DFT results

[r²SCAN] hexagonal Al3 As2 P1 (P63mc, hexagonal), under uniaxial strain of -1% in the [1-100] direction: lattice constant a = 3.930 Å, lattice constant c = 19.55 Å, density = 3.303 g/cm³, mean distance to the nearest neighbour = 2.406 Å, shortest distance from As to its first shell of neighbours = 2.428 Å, longest distance from As to its first shell of neighbours = 2.464 Å
[r²SCAN] Cd5S2Te3 (Imm2): mean electron mass = 0.10 m_e
[AM05] tetragonal Li1 Na2 Rb1 S2 (P4mm, tetragonal): theoretical band gap = 2.10 eV
[r²SCAN] BAsO4 (F-43m): energy of formation = -1.59 eV/atom
[PBEsol] cubic Mo6 Si1 Zn1 (Pm-3, cubic): energy of formation = -0.20 eV/atom
[SevenNet-0 (machine-learned potential)] trigonal Ag1 F6 K1 Pb1 (P312, trigonal): shear modulus (Hill average) = 7.72 GPa, Young's modulus (Hill average) = 21.01 GPa, elastic constant C11 = 41.57 GPa, elastic constant C12 = 28.72 GPa, elastic constant C13 = 17.82 GPa, elastic constant C33 = 27.30 GPa
[r²SCAN] hexagonal In1 N2 Si1 Zr4 (P-6m2, hexagonal): density = 6.741 g/cm³, mean distance to the nearest neighbour = 2.445 Å, lattice constant a = 3.292 Å, lattice constant c = 14.07 Å, mean distance from the Si site to its 6 nearest neighbours = 2.788 Å
[PET-OMAD-S (machine-learned potential)] tetragonal Al2 C1 O1 (P-4m2, tetragonal): shear modulus (Hill average) = 64.25 GPa, Young's modulus (Hill average) = 167.0 GPa, elastic constant C11 = 296.3 GPa, elastic constant C12 = 109.9 GPa, elastic constant C13 = 134.8 GPa, elastic constant C33 = 119.0 GPa
[OFR2] hexagonal Ge1 Mn2 (P63/mmc, hexagonal), biaxial ε∥ = +0.5%, (0001) plane: density of states within about 0.2 eV of the Fermi level = 0.736 states/eV per atom, spin polarisation near the Fermi level = -11.63 %, largest spin moment on one atom = 2.668 μB, energy relative to the unstrained cell = 0.770 meV/atom, mean in-plane stress, positive in tension = 2.160 GPa
[MACE-MPA-0 (machine-learned potential)] tetragonal Pt5 Sn2 (P4/mmm, tetragonal): elastic constant C44 = 49.43 GPa, Poisson's ratio (Hill average) = 0.367, longitudinal speed of sound in a polycrystal = 3.709 km/s, transverse speed of sound in a polycrystal = 1.698 km/s, elastic Debye temperature = 217.3 K
[r²SCAN] rhombohedral In1 Ni6 Sn5 (R32, rhombohedral): energy of formation = -0.19 eV/atom
[OFR2] rhombohedral In3 Te1 (R-3m, rhombohedral): density of states within about 0.2 eV of the Fermi level = 0.406 states/eV per atom, mean Fermi velocity = 9.205 10⁵ m/s